Relaxed structures from a DFT study of P on C's site at the Si core of the Lomer edge dislocation in SiC (F-43m)

They can include metastable forms and reference structures, such as a clean host or a free molecule. Learned potentials proposed many of the starting structures, and made any amorphous part.

The defect in the dipole's cell (C279PSi280, charge +1), relaxed in r2SCAN:
560
Lattice="15.3561 -15.482 -1.5404 15.3562 15.482 1.5401 0 0 12.3218" pbc="T T T"
Si 15.308 -13.821 0.001
C 13.916 -12.651 0.001
C 16.973 -12.722 0
Si 15.749 -9.396 0
Si 18.827 -9.431 0.001
Si 12.739 -9.321 0
Si 9.73 -9.21 0
C 14.279 -8.266 0
C 17.314 -8.3 0
C 20.431 -8.344 0.001
C 8.188 -8.197 0
C 11.272 -8.21 0
Si 6.65 -5.17 0
Si 9.733 -5.17 0
Si 12.742 -5.079 0
Si 15.735 -4.989 0
Si 18.821 -4.944 0
Si 21.965 -4.872 0
Si 25.118 -4.874 0
C 8.19 -4.18 0
C 5.174 -4.068 0
C 11.204 -4.067 0
C 14.167 -3.909 0
C 17.216 -3.859 0
C 20.339 -3.787 0
C 26.744 -3.79 0
C 23.542 -3.689 0
Si 7.154 -1.233 0
Si 9.399 -1.09 0
Si 3.977 -0.809 0.001
Si 12.214 -0.688 0
Si 1.074 -0.593 0
Si 15.256 -0.586 0
Si 18.357 -0.515 0
Si 28.715 -0.518 0
Si 21.55 -0.363 0
Si 25.531 -0.364 0
C 15.067 -14.907 1.54
Si 14.073 -11.564 1.541
Si 17.122 -11.626 1.543
C 15.665 -10.488 1.541
C 18.752 -10.541 1.549
C 12.678 -10.375 1.541
Si 8.189 -7.188 1.541
Si 11.276 -7.192 1.541
Si 14.29 -7.198 1.541
Si 17.325 -7.187 1.541
Si 20.434 -7.193 1.541
Si 23.543 -7.195 1.542
C 6.641 -6.179 1.541
C 9.737 -6.181 1.541
C 12.781 -6.122 1.541
C 15.788 -6.081 1.54
C 18.867 -6.069 1.54
C 21.988 -6.028 1.541
Si 5.241 -3.045 1.549
Si 11.142 -3.036 1.548
Si 14.048 -2.826 1.541
Si 17.099 -2.758 1.54
Si 20.256 -2.663 1.54
Si 26.824 -2.666 1.541
Si 23.541 -2.533 1.54
C 12.45 -1.764 1.542
C 15.467 -1.671 1.541
C 18.56 -1.61 1.54
C 28.52 -1.614 1.541
C 21.771 -1.478 1.54
C 25.312 -1.479 1.54
Si 3.041 1.594 1.549
Si 13.332 1.596 1.542
Si 16.419 1.661 1.541
Si 19.439 1.758 1.541
Si 27.646 1.758 1.54
Si 22.254 2.086 1.541
Si 24.832 2.086 1.54
C 11.594 2.658 1.541
C 14.762 2.757 1.541
C 17.815 2.829 1.541
C 20.7 3.048 1.541
C 26.386 3.048 1.54
C 23.543 3.322 1.54
Si 6.623 5.967 1.544
Si 9.754 5.96 1.542
Si 12.902 6.041 1.541
Si 15.982 6.082 1.541
Si 18.992 6.16 1.54
Si 22.002 6.272 1.54
C 8.189 7.122 1.541
C 11.298 7.134 1.54
C 14.414 7.176 1.54
C 17.452 7.215 1.54
C 20.46 7.273 1.54
Si 18.989 10.398 1.54
Si 12.903 10.532 1.54
Si 15.987 10.482 1.54
C 14.509 11.617 1.54
C 17.556 11.563 1.54
Si 8.205 -3.207 1.564
C 6.772 -2.092 1.575
C 9.62 -2.074 1.556
C 3.9 -1.8 1.565
Si 10.159 1.432 1.55
C 8.198 2.463 1.573
C 4.791 2.699 1.566
Si 6.344 1.615 1.753
Si 15.313 -13.82 3.081
C 13.917 -12.653 3.08
C 16.971 -12.723 3.081
Si 15.748 -9.395 3.081
Si 18.823 -9.425 3.086
Si 12.739 -9.322 3.081
Si 9.73 -9.21 3.081
C 14.278 -8.265 3.081
C 17.311 -8.296 3.083
C 20.43 -8.34 3.083
C 8.188 -8.198 3.081
C 11.272 -8.21 3.081
Si 6.649 -5.174 3.087
Si 9.735 -5.177 3.088
Si 12.742 -5.08 3.084
Si 15.734 -4.988 3.081
Si 18.821 -4.942 3.081
Si 21.965 -4.871 3.081
Si 25.119 -4.873 3.081
C 8.194 -4.198 3.096
C 5.173 -4.072 3.089
C 11.204 -4.071 3.087
C 14.166 -3.908 3.081
C 17.215 -3.858 3.081
C 20.339 -3.786 3.08
C 26.746 -3.789 3.081
C 23.543 -3.688 3.081
Si 7.05 -1.038 3.09
Si 9.349 -1.049 3.084
Si 4.172 -0.678 3.09
Si 12.206 -0.683 3.082
Si 1.117 -0.589 3.082
Si 15.254 -0.585 3.081
Si 18.356 -0.515 3.081
Si 28.728 -0.517 3.081
Si 21.55 -0.363 3.081
Si 25.535 -0.364 3.081
C 5.92 0.391 3.124
C 10.479 0.374 3.084
C 2.801 0.514 3.083
C 13.577 0.514 3.081
C 16.665 0.576 3.081
C 19.761 0.673 3.081
C 27.326 0.673 3.081
C 22.725 1.069 3.08
C 24.362 1.069 3.081
Si 8.207 3.628 3.108
Si 4.896 3.802 3.102
Si 11.47 3.767 3.084
Si 14.608 3.85 3.081
Si 17.657 3.916 3.081
Si 20.609 4.098 3.081
Si 26.479 4.099 3.081
Si 23.544 4.286 3.081
C 6.598 4.807 3.089
C 9.786 4.803 3.088
C 12.97 4.923 3.081
C 16.066 4.991 3.081
C 19.053 5.106 3.081
C 22.013 5.268 3.08
C 25.075 5.268 3.08
Si 11.294 8.284 3.081
Si 14.401 8.286 3.081
Si 17.44 8.28 3.081
Si 20.457 8.29 3.081
C 12.861 9.407 3.081
C 15.938 9.394 3.082
C 18.95 9.359 3.082
C 9.742 9.452 3.081
Si 17.657 12.627 3.094
Si 14.62 12.716 3.082
C 16.253 13.802 3.083
C 15.069 -14.906 4.621
Si 14.075 -11.565 4.621
Si 17.124 -11.627 4.621
C 15.666 -10.489 4.621
C 18.759 -10.549 4.621
C 12.679 -10.377 4.62
Si 8.189 -7.191 4.623
Si 11.277 -7.195 4.623
Si 14.29 -7.198 4.622
Si 17.323 -7.184 4.621
Si 20.434 -7.19 4.621
Si 23.544 -7.193 4.621
C 6.64 -6.185 4.624
C 9.738 -6.187 4.625
C 12.781 -6.124 4.623
C 15.787 -6.079 4.621
C 18.866 -6.067 4.621
C 21.988 -6.026 4.621
Si 8.191 -3.182 4.625
Si 5.252 -3.023 4.623
Si 11.129 -3.024 4.623
Si 14.044 -2.824 4.621
Si 17.098 -2.757 4.621
Si 20.256 -2.662 4.621
Si 26.829 -2.665 4.621
Si 23.542 -2.533 4.621
C 6.774 -2.053 4.622
C 9.607 -2.055 4.623
C 3.933 -1.762 4.622
C 12.446 -1.762 4.622
C 15.465 -1.671 4.621
C 18.559 -1.61 4.621
C 28.528 -1.612 4.621
C 21.772 -1.478 4.621
C 25.316 -1.479 4.621
Si 10.146 1.438 4.624
Si 3.049 1.603 4.625
Si 13.33 1.597 4.622
Si 16.419 1.661 4.621
Si 19.439 1.757 4.621
Si 27.649 1.758 4.621
Si 22.255 2.085 4.621
Si 24.833 2.085 4.621
C 8.191 2.426 4.626
C 4.782 2.668 4.626
C 11.595 2.658 4.621
C 14.762 2.757 4.621
C 17.815 2.829 4.621
C 20.701 3.047 4.621
C 26.387 3.047 4.621
C 23.544 3.322 4.621
Si 6.622 5.968 4.627
Si 9.758 5.964 4.626
Si 12.902 6.042 4.622
Si 15.982 6.082 4.621
Si 18.992 6.159 4.621
Si 22.002 6.271 4.621
C 8.189 7.124 4.623
C 11.301 7.137 4.623
C 14.415 7.176 4.622
C 17.453 7.214 4.622
C 20.46 7.272 4.621
Si 18.99 10.397 4.626
Si 12.905 10.533 4.622
Si 15.989 10.482 4.625
C 14.511 11.618 4.623
C 17.556 11.559 4.63
Si 6.237 1.448 4.655
Si 15.313 -13.82 6.161
C 13.918 -12.653 6.161
C 16.971 -12.723 6.161
Si 15.749 -9.395 6.161
Si 18.824 -9.425 6.156
Si 12.741 -9.324 6.161
Si 9.731 -9.212 6.161
C 14.279 -8.267 6.161
C 17.311 -8.296 6.159
C 20.43 -8.34 6.159
C 8.188 -8.201 6.161
C 11.274 -8.214 6.161
Si 6.649 -5.17 6.161
Si 9.73 -5.17 6.161
Si 12.738 -5.077 6.161
Si 15.733 -4.988 6.162
Si 18.82 -4.942 6.161
Si 21.966 -4.871 6.161
Si 25.12 -4.873 6.161
C 8.189 -4.184 6.161
C 5.179 -4.063 6.161
C 11.199 -4.064 6.161
C 14.164 -3.907 6.161
C 17.214 -3.858 6.161
C 20.339 -3.786 6.161
C 26.748 -3.788 6.161
C 23.543 -3.688 6.161
Si 7.041 -1.042 6.161
Si 9.342 -1.043 6.161
Si 4.176 -0.679 6.161
Si 12.202 -0.68 6.161
Si 1.124 -0.584 6.161
Si 15.252 -0.584 6.161
Si 18.356 -0.515 6.161
Si 28.731 -0.516 6.161
Si 21.551 -0.363 6.161
Si 25.536 -0.363 6.161
C 5.898 0.374 6.161
C 10.477 0.376 6.161
C 2.802 0.516 6.161
C 13.576 0.514 6.161
C 16.664 0.576 6.161
C 19.761 0.673 6.161
C 27.327 0.673 6.161
C 22.726 1.069 6.161
C 24.362 1.069 6.161
Si 8.192 3.598 6.161
Si 4.906 3.78 6.161
Si 11.468 3.766 6.161
Si 14.608 3.849 6.161
Si 17.657 3.915 6.161
Si 20.609 4.098 6.161
Si 26.479 4.098 6.161
Si 23.544 4.286 6.161
C 6.597 4.798 6.161
C 9.781 4.795 6.161
C 12.97 4.922 6.161
C 16.065 4.99 6.161
C 19.053 5.105 6.161
C 22.013 5.267 6.161
C 25.075 5.267 6.161
Si 11.297 8.287 6.162
Si 14.402 8.286 6.163
Si 17.44 8.279 6.163
Si 20.457 8.287 6.163
C 12.864 9.409 6.162
C 15.939 9.393 6.164
C 18.951 9.356 6.164
C 9.743 9.454 6.161
Si 14.631 12.721 6.162
Si 17.686 12.654 6.163
C 16.267 13.809 6.162
C 15.067 -14.907 7.702
Si 14.074 -11.564 7.701
Si 17.123 -11.626 7.699
C 15.665 -10.489 7.701
C 18.752 -10.541 7.693
C 12.679 -10.376 7.702
Si 8.189 -7.191 7.7
Si 11.278 -7.195 7.699
Si 14.291 -7.199 7.701
Si 17.325 -7.187 7.701
Si 20.434 -7.193 7.7
Si 23.544 -7.195 7.7
C 6.64 -6.185 7.698
C 9.739 -6.187 7.697
C 12.781 -6.124 7.7
C 15.788 -6.081 7.701
C 18.867 -6.069 7.701
C 21.988 -6.028 7.701
Si 8.191 -3.182 7.697
Si 5.252 -3.023 7.699
Si 11.13 -3.024 7.699
Si 14.044 -2.824 7.701
Si 17.098 -2.757 7.701
Si 20.256 -2.662 7.701
Si 26.829 -2.665 7.701
Si 23.542 -2.533 7.701
C 6.774 -2.053 7.7
C 9.607 -2.055 7.699
C 3.933 -1.762 7.701
C 12.446 -1.762 7.701
C 15.465 -1.671 7.701
C 18.559 -1.61 7.701
C 28.528 -1.612 7.701
C 21.772 -1.478 7.701
C 25.316 -1.479 7.701
Si 6.238 1.448 7.668
Si 10.146 1.438 7.698
Si 3.049 1.603 7.698
Si 13.33 1.597 7.701
Si 16.419 1.661 7.701
Si 19.439 1.758 7.701
Si 27.649 1.758 7.701
Si 22.255 2.086 7.701
Si 24.833 2.086 7.701
C 8.19 2.426 7.696
C 4.782 2.668 7.696
C 11.595 2.658 7.701
C 14.762 2.757 7.701
C 17.815 2.829 7.701
C 20.701 3.047 7.701
C 26.387 3.047 7.701
C 23.544 3.322 7.701
Si 6.622 5.968 7.696
Si 9.758 5.964 7.696
Si 12.902 6.041 7.701
Si 15.981 6.081 7.701
Si 18.992 6.157 7.701
Si 22.002 6.269 7.701
C 8.189 7.124 7.699
C 11.301 7.137 7.7
C 14.415 7.175 7.701
C 17.452 7.212 7.701
C 20.459 7.268 7.701
Si 18.996 10.404 7.701
Si 12.909 10.535 7.702
Si 15.996 10.488 7.702
C 14.516 11.621 7.702
C 17.567 11.572 7.701
Si 15.308 -13.821 9.241
C 13.916 -12.652 9.241
C 16.973 -12.722 9.242
Si 15.749 -9.396 9.242
Si 18.827 -9.432 9.24
Si 12.74 -9.322 9.242
Si 9.73 -9.21 9.242
C 14.279 -8.266 9.241
C 17.314 -8.3 9.242
C 20.432 -8.344 9.241
C 8.188 -8.198 9.242
C 11.273 -8.211 9.242
Si 6.649 -5.174 9.236
Si 9.735 -5.177 9.235
Si 12.742 -5.08 9.239
Si 15.735 -4.989 9.241
Si 18.821 -4.944 9.241
Si 21.965 -4.872 9.241
Si 25.119 -4.874 9.241
C 8.194 -4.198 9.227
C 5.173 -4.072 9.234
C 11.204 -4.071 9.235
C 14.167 -3.909 9.241
C 17.216 -3.859 9.241
C 20.339 -3.787 9.241
C 26.745 -3.789 9.241
C 23.542 -3.689 9.241
Si 7.05 -1.038 9.232
Si 9.349 -1.049 9.238
Si 4.172 -0.679 9.233
Si 12.206 -0.683 9.24
Si 1.117 -0.589 9.24
Si 15.254 -0.584 9.241
Si 18.356 -0.515 9.242
Si 28.728 -0.517 9.241
Si 21.551 -0.363 9.242
Si 25.535 -0.364 9.241
C 5.92 0.391 9.198
C 10.479 0.374 9.239
C 2.801 0.514 9.24
C 13.577 0.514 9.241
C 16.665 0.576 9.242
C 19.762 0.673 9.242
C 27.326 0.673 9.241
C 22.725 1.069 9.242
C 24.362 1.069 9.242
Si 8.206 3.628 9.214
Si 4.896 3.802 9.22
Si 11.47 3.767 9.238
Si 14.608 3.849 9.241
Si 17.657 3.916 9.242
Si 20.609 4.098 9.242
Si 26.479 4.099 9.242
Si 23.544 4.286 9.242
C 6.598 4.807 9.233
C 9.786 4.803 9.234
C 12.97 4.922 9.241
C 16.065 4.99 9.242
C 19.053 5.105 9.242
C 22.013 5.267 9.242
C 25.075 5.268 9.242
Si 11.295 8.284 9.241
Si 14.402 8.286 9.24
Si 17.44 8.279 9.24
Si 20.457 8.287 9.24
C 12.862 9.408 9.241
C 15.939 9.393 9.239
C 18.951 9.356 9.238
C 9.743 9.452 9.241
Si 14.631 12.721 9.241
Si 17.686 12.654 9.24
C 16.267 13.809 9.241
Si 6.344 1.615 10.569
C 6.772 -2.092 10.748
C 8.197 2.463 10.75
C 15.041 -14.906 10.782
Si 14.075 -11.564 10.782
Si 17.127 -11.628 10.782
C 18.764 -10.555 10.782
C 15.668 -10.49 10.782
C 12.679 -10.376 10.782
Si 8.189 -7.188 10.781
Si 11.276 -7.192 10.782
Si 14.291 -7.198 10.781
Si 17.326 -7.188 10.782
Si 20.435 -7.194 10.782
Si 23.543 -7.196 10.782
C 6.641 -6.179 10.781
C 9.737 -6.181 10.781
C 12.781 -6.122 10.781
C 15.789 -6.081 10.782
C 18.867 -6.07 10.782
C 21.988 -6.029 10.782
Si 8.205 -3.207 10.759
Si 5.24 -3.045 10.774
Si 11.142 -3.036 10.775
Si 14.048 -2.827 10.781
Si 17.099 -2.758 10.782
Si 20.257 -2.663 10.782
Si 26.824 -2.666 10.781
Si 23.541 -2.533 10.782
C 9.62 -2.074 10.766
C 3.9 -1.799 10.758
C 12.45 -1.764 10.781
C 15.467 -1.671 10.782
C 18.56 -1.61 10.782
C 28.52 -1.614 10.781
C 21.771 -1.478 10.782
C 25.312 -1.479 10.782
Si 10.159 1.432 10.772
Si 3.041 1.594 10.773
Si 13.332 1.596 10.781
Si 16.419 1.661 10.782
Si 19.439 1.758 10.782
Si 27.646 1.757 10.782
Si 22.254 2.086 10.782
Si 24.832 2.085 10.782
C 4.791 2.699 10.756
C 11.594 2.658 10.781
C 14.762 2.757 10.782
C 17.815 2.829 10.782
C 20.7 3.048 10.782
C 26.386 3.048 10.782
C 23.544 3.322 10.782
Si 6.623 5.967 10.778
Si 9.754 5.96 10.78
Si 12.902 6.04 10.782
Si 15.982 6.082 10.782
Si 18.992 6.159 10.782
Si 22.002 6.271 10.782
C 8.189 7.122 10.781
C 11.299 7.134 10.782
C 14.415 7.175 10.781
C 17.452 7.214 10.781
C 20.46 7.272 10.782
Si 18.99 10.397 10.777
Si 12.905 10.533 10.781
Si 15.988 10.482 10.777
C 14.511 11.618 10.78
C 17.556 11.559 10.772
P 5.894 0.43 12.322
C 10.467 0.377 12.322
C 2.743 0.507 12.322
C 13.577 0.515 12.322
C 16.665 0.576 12.322
C 19.761 0.673 12.322
C 27.316 0.673 12.322
C 22.723 1.07 12.322
C 24.359 1.069 12.322
Si 8.185 3.616 12.322
Si 4.92 3.787 12.322
Si 11.468 3.764 12.322
Si 14.607 3.85 12.322
Si 17.657 3.916 12.322
Si 20.609 4.099 12.322
Si 26.479 4.099 12.322
Si 23.544 4.287 12.322
C 6.601 4.805 12.322
C 9.778 4.791 12.322
C 12.968 4.922 12.322
C 16.065 4.991 12.322
C 19.053 5.106 12.322
C 22.013 5.268 12.322
C 25.075 5.268 12.322
Si 11.294 8.283 12.322
Si 14.401 8.285 12.321
Si 17.44 8.28 12.321
Si 20.457 8.29 12.322
C 12.861 9.407 12.322
C 15.938 9.394 12.321
C 18.95 9.358 12.321
C 9.742 9.452 12.322
Si 17.657 12.628 12.309
Si 14.62 12.716 12.32
C 16.253 13.802 12.32
